First-principles data

When Ag4Al3GaTe8 (space group P1) is calculated with PET-OMat-S (machine-learned potential), the average volume per atom is 31.0 Å³/atom.